Calculated properties

According to DFT (PBEsol), TaTe4 (P4/mcc) has a compression modulus of 39 GPa.
At the the study of doping limits (r2SCAN, against HSE06's band edges) level, Al2CTe (I-42d) shows an n-type doping limit below the CBM of -1.66 eV and an E_pin(p-type) − E_VBM of 0.55 eV.
At the r2SCAN meta-GGA level, AcInPt2 (P63/mmc) shows a TD-DFT reflectivity R at λ = 58.4 nm of 9.4 %, a TD-DFT reflectivity R at λ = 30.4 nm of 0.93 %, an attenuation length at a wavelength of 58.4 nm from time-dependent DFT of 7.3 nm and an attenuation length at a wavelength of 30.4 nm from time-dependent DFT of 15.4 nm.
At the r2SCAN meta-GGA level, Ba6Cd2In (Fmmm) shows a heat of formation of -0.32 eV atom⁻¹.
At the r2SCAN meta-GGA level, NiSi3Ti3(001) (C2/m) (no spin) shows a surface formation energy of 1.86 J m⁻².
At the r2SCAN meta-GGA level, BiSe2 (C2/m) shows a separation ΔE between the top valence band and the next lower band at the hole band edge of 0.25 eV.
At the HSE06 hybrid DFT level, ferroelectric LiNbO3 shows a calculated direct gap E_g^dir of 5.12 eV. In the lab, it shows a smallest direct gap of 3.9 eV (single crystal, 298 K, direct transition).
At the r2SCAN+rVV10 level, Sc5Se3 (Pnma) shows a modulus of rigidity (G) of 36 GPa and an E of 94 GPa.
According to DFT (PBEsol), Al3Th (P63/mmc) has a calculated band-gap energy of 0.00 eV. Experiment gives it a band gap of 0 eV (a metal, no gap).
According to r2SCAN meta-GGA, Sc2TeY (Cmcm) has a modulus of rigidity (G) of 41 GPa and an E of 103 GPa.
According to r2SCAN meta-GGA, Ta3C (Cmmm) has a heat of formation of -0.37 eV atom⁻¹.
At the r2SCAN meta-GGA level, MgN2Ti (I41/amd) shows a density ρ of 4.29 g/cm³, a ΔE vs. competing phases of 38 meV atom⁻¹ and a cohesive energy of 5.52 eV atom⁻¹.